DFT results

1. MoAl5 (P6322): DFT-LDA (remark: doubtful: it includes the strain energy of another functional's geometry) relative energy vs. the P321 polymorph -4.89 meV atom⁻¹